Calculated properties

Q: What does PBEsol on HSE06 geometries give for interstitial Cu in diamond cubic Si [Fd-3m] (charge 0, spin 1/2, about Td symmetry, nucleus: Si with 4 Si at 2.35 to 2.36 Å, 9.73 Å from the atom with the most spin, mean of 12 alike) (remark: probably depends on the cell's size; the isotropic part lacks core polarization)?
A: The isotropic part of the ²⁹Si hyperfine tensor is -3.25 MHz and the anisotropic ²⁹Si hyperfine constant b (A∥ = a + 2b) is -0.27 MHz.

Task: estimate the RPBE//r2SCAN+rVV10 result for the ligand transfer F* + AlH(CH3)2 → H* + AlF(CH3)2, which hands H to a top La atom (originally bonded to 9 F) on (0001) LaF3 (1.33 nm² slab cell) (remark: not checked against measurements; a ligand lies under the surface in that form).
Answer: energy of the separated products relative to the separated reactants, in the most stable surface configuration found 0.03 eV

Task: estimate the rev-vdW-DF2 result for HCHO coadsorbed with acac on Ru(0001) (acac preadsorbed at 2.5 nm⁻²) (1.59 nm² cell, acac: acetylacetonate) (remark: this method missed its lab check on clean surfaces).
Answer: adsorbate binding energy (negative = attractive) -1.34 eV

Task: estimate the r2SCAN+rVV10 result for an unsupported (101) nanosheet comprising 8 cationic layers of orthorhombic Pca21-HfO2 (polar axis along c, 4 H2O adsorbed on each surface and 1 H⁺ transferred from the positive to the negative surface per 36 Å² cell) (remark: not checked against measurements; the bare film is only metastable).
Answer: H2O adsorption energy per cell relative to the bare film (negative = favorable) -13.037 eV

Q: What does LAK on r2SCAN geometries give for an O atom (bonded to 1 In and 2 Ga; 3.95 Å from the defect) at interstitial H (charge +1; as a hydroxyl; nearest metals Ga at 2.3 Å, In at 2.5 Å, In at 2.5 Å, Ga at 2.6 Å and Ga at 2.8 Å) in amorphous In-Ga-Zn oxide (In:Ga:Zn = 1:4:1) (remark: such values missed their lab check; a learned potential made the glass)?
A: The ¹⁷O quadrupolar coupling constant C_Q is 4.87 MHz.

Q: What does CCSD(T)//ωB97X-D3(BJ) give for the gas-phase dissociative ionization e⁻ + SnMe2(OMe)2 → SnMe2(OMe) + OCH3⁺ (rearranged) + 2 e⁻ (remark: not checked against measurements)?
A: The thermochemical threshold at 0 K is 10.74 eV.

Task: estimate the DLPNO-CCSD(T)/CBS//B3LYP-D4 plus ωB97M-V/SMD solvation result for the formation of HCl and Si(OH)2(SiH3)(OSiH3) from HOCl and Si(OH)2(SiH3)2 in aqueous solution (solutes in molecular (undissociated) form, 1 M in pure water, implicit solvation only) (remark: checked against only a few measurements).
Answer: free-energy change ΔG from reactants to products at 25 °C -465.5 kJ/mol

Task: estimate the r2SCAN with half a core hole result for an O atom (of a hydroxyl; neighbours Zn at 1.96 Å (which has 4 O), Zn at 2.06 Å (4 O), In at 2.22 Å (6 O); H at 0.984 Å; 0.98 Å from the defect) at interstitial H (charge +1; as a hydroxyl; nearest metals Zn at 2.4 Å, Zn at 2.4 Å, In at 2.7 Å, In at 2.9 Å and Ga at 3.0 Å) in amorphous multicomponent oxide with In, Ga and Zn cations in a mole ratio of 3:1:1 (remark: such values missed their lab check; a learned potential made the glass).
Answer: O K-edge XAS onset shift vs. the same atom in the defect-free structure 2.20 eV and O K-edge XAS centroid shift vs. the same atom in the defect-free structure 1.56 eV

Q: What does DD-r2SCAN give for the (Al_{Si}–Si_{N}) defect complex in β-Si3N4 (ground-state structure at each charge state q) (remark: the pair may not be bound; its two charges lie on unlike sites or axes; not checked against measurements)?
A: The trap level Et − Ev (0/−2) is 4.28 eV, the rate of change with pressure of ET − EV for the (0/-2) level is -12 meV/GPa and the pressure dependence of the (0/-2) level depth below EC, d(EC − ET)/dP is 26 meV/GPa.

Q: What does CCSD(T)//ωB97X-D3(BJ) give for the gas-phase ligand exchange Ti(CH3)Cl3 + BCl3 → TiCl4 + BCl2CH3 (remark: not checked against measurements)?
A: The ΔHr(T = 298 K) is -96.8 kJ/mol.

Q: What does LAK on r2SCAN geometries give for an In atom (bonded to 5 O at 2.08 to 2.25 Å) in amorphous InZnO_x (In/Zn = 1/1) (quenched sample no. 5, free of defects) (remark: such values missed their lab check, which had only other elements; a learned potential made the glass)?
A: The C_Q(¹¹⁵In) is -245 MHz.

Task: estimate the r2SCAN-D4//ωB97X-D3(BJ) result for the gas-phase reaction Al(CH3CH(CH3)O)(CH3)2 + SiCl(OSiH3)3 → Al(CH3CH(CH3)O)(CH3)Cl + Si(CH3)(OSiH3)3 (second reactant: a molecular model of a chloride; surface modeled: silica) (remark: not checked against measurements; another of the model's groups binds in the highest saddle, which may lie too low).
Answer: activation enthalpy at 298 K relative to the separated reactants on the singlet surface 45.0 kJ/mol

Task: estimate the r2SCAN molecular dynamics result for one impact of a neutral 25 eV Kr atom on amorphous SiO2 with free OH at a surface density of 1.4 groups/nm² (incident along the normal, aimed at a point 0.1 Å from the highest Si atom, on a line that passes 1.28 Å from O at the top and 1.96 Å from H 0.1 Å above the top, slab at 0 K, depths below the host's highest atom, negative above it) (remark: the total energy wasn't well conserved; one trajectory, not a mean; a learned potential made the glass).
Answer: instantaneous slab kinetic energy (t = 405.5 fs) 6.78 eV

Q: What does HSE06 (partly with r2SCAN force constants) + T-matrix and Boltzmann transport give for a vanadium substitutional on gallium in β-Ga2O3 [C2/m] (q = +2 defects on Ga(oct) sites at 1E20/cm³, excl. free-carrier scattering) (remark: the same calculation in r2SCAN missed its lab check on dopants that give free carriers; the defect's scattering is probably a little low; the change in the bonds probably reaches beyond the atoms calculated; the longest shear waves are probably too slow)?
A: The average phonon-defect scattering rate at 1 THz due to force-constant changes only is 1.5 ns⁻¹.

Q: What does HSE06 ΔSCF on r2SCAN+rVV10 geometries give for an S atom (bonded to Si and Ge of the surface) of adsorbed atomic S on H-terminated Si0.5Ge0.5(100)-(2×1) (one H per dimer atom) (coverage = 0.82/nm2) (remark: its lab check passed, but had no case like this; one random arrangement of the alloy; a bond of the surface opens)?
A: The S 2p3/2 binding energy (referenced to the vacuum level of the adsorbate-free surface, calibrated to one measured line) is 166.28 eV.

Q: What does r2SCAN give for the (Cl_{S}–Na_{Zn}) defect complex in cubic ZnS (charge 0, atom: Cl with 3 Zn at 2.50 Å and 1 Na at 2.55 Å, part of the defect)?
A: The ground-state partial charge on chlorine from Bader analysis is -0.69 e.

Task: estimate the r2SCAN ΔSCF on HSE06 geometries result for a Si atom (bonded to 1 O at 1.62 Å and 3 Si at 2.30 to 2.31 Å; bonded to the added O; 7.4 Å into the Si from the interface) at interstitial O (charge 0; 8.1 Å into the Si from the interface) in a stack of SiO2 on Si(001) under 1.5% biaxial compression (remark: atoms' shifts narrowly missed their lab check; one small model of the interface; the frozen core made Si's shifts 12% too large in test molecules).
Answer: Si 2p BE shift (zero at the mean line inside defect-free Si) 0.49 eV

Task: estimate the r2SCAN result for H grain boundary diffusion along the Σ9 (221)[1-10] symmetric tilt boundary in fcc Ir (remark: this method missed its lab check).
Answer: energy penalty for substitutional occupancy by H relative to its most stable state there 1.19 eV and energy of interstitial H above the most favourable H configuration there 0.00 eV

Task: estimate the r2SCAN+rVV10 result for Y-doped m-ZrO2 (P21/c), 12.5 cat% Y, with 3.12% compensating O vacancies (epitaxial constraint: polar phase (001), biaxial strain 0%, orientation of lowest energy for this phase, 1 SQS, Zr28Y4O62) (remark: not checked against measurements).
Answer: one third of the trace of the static dielectric tensor at fixed strain 19.2, static relative permittivity perpendicular to the film plane, strain held fixed, long axis along the normal and twofold axis lying in the plane 16.7, one third of the trace of the optical dielectric tensor 4.72, lowest eigenvalue of the clamped static dielectric tensor 16.5, intermediate principal value of the clamped static dielectric tensor 20.2 and largest principal static dielectric constant at fixed strain 21.0

Task: estimate the r2SCAN result for vacant O site in amorphous SnO2 (site-averaged) (remark: a learned potential made the glass; not checked against measurements).
Answer: lowest single-step vacancy migration energy, charge state +2 0.77 eV

Task: estimate the HISS result for an As dangling bond (backed by one Al, one Ga and one In) with added NH2 near the interface of Al2O3 on As-terminated In0.5Ga0.5As(001) (0.8 Å into the In0.5Ga0.5As from interface 2, the lower As-terminated (001) face of In0.5Ga0.5As against Al2O3) (remark: one site in one model; shallow levels aren't counted; a lower structure may be missing; the passivant also bonds to other atoms).
Answer: stable charge state for EF from EV to EC in In0.5Ga0.5As 0.00 e

Task: estimate the optB88-vdW on rev-vdW-DF2 geometries result for an ordered monolayer of the amine C12H27N (R-NH2 → RNH2*, R = dodecyl) on bare Ta(110) substrate (surface density 5.21 molecules per nm², 2 in each cell) (remark: this kind of calculation missed its lab check; such changes were mostly too negative; noisy by about 0.05 eV).
Answer: coating-induced work function change -3.04 eV

Task: estimate the HISS result for N_{O} in cubic Y2O3 (total magnetic moment 1 μB for q = +2 and 0 μB for q = +1) (remark: one charge is never the lowest (negative U); the spin is unsure; the host also self-traps holes; such values missed their lab check).
Answer: vertical emission energy for radiative hole capture at charge state +1 1.25 eV and vertical photoionisation energy for hole release from charge state +2 4.01 eV

Task: estimate the optB88-vdW//rev-vdW-DF2 result for the reaction Rh(acac)* + H* → Rh* + Hacac* on Rh(100) (Hacac: acetylacetone (enol), acac: acetylacetonate) (remark: this method puts whole depositions too far uphill).
Answer: reaction energy with each species adsorbed separately 0.05 eV